First-principles data

According to LAK with a full core hole on r²SCAN geometries, an O atom (neighbours Zn at 1.99 Å (which has 4 O), Zn at 2.09 Å (4 O), In at 2.16 Å (5 O), In at 2.26 Å (5 O)) in amorphous InGaZnO4 of low density (5.24 g/cm³) (defect-free, quenched sample 1, 1 eV broadening, energy scale calibrated to ZnO's measured peak) (remark: such values missed their lab check; a learned potential made the glass) has a X-ray absorption onset E_onset at the O K edge (0.25 Mb criterion) of 531.57 eV, a centroid energy of the O K-edge absorption spectrum between 528 and 548 eV of 538.38 eV, a position of the 1st of 4 absorption peaks at the O K edge of 534.4 eV, an absorption peak position E_peak at the O K edge (peak 2 of 4) of 539.3 eV, an energy of the 3rd of 4 peaks in the O K-edge XAS spectrum of 543.7 eV and a X-ray absorption peak energy Ep (O K edge, 4th of 4 peaks) of 546.3 eV.
According to r²SCAN with half a core hole, an O atom (neighbours Ga at 1.84 Å (which has 4 O), Ga at 1.88 Å (4 O), Ga at 1.92 Å (5 O); 1.85 Å from the defect) at an O vacancy (charge +2; the missing O was bonded to 2 Ga and 1 Zn; nearest metals Ga at 1.9 Å, Ga at 2.2 Å, Zn at 2.5 Å, Ga at 3.4 Å and Ga at 3.5 Å) in non-crystalline Ga-Zn oxide of metal composition Ga:Zn = 2:1 (spectrum broadened by 1 eV, photon energies calibrated using the experimental ZnO peak) (remark: such values missed their lab check; a learned potential made the glass) has a X-ray absorption onset E_onset at the O K edge (0.25 Mb criterion) of 533.32 eV, a centroid energy of the O K-edge absorption spectrum between 528 and 548 eV of 539.31 eV, a position of the 1st of 2 absorption peaks at the O K edge of 536.1 eV and an absorption peak position E_peak at the O K edge (peak 2 of 2) of 545.7 eV.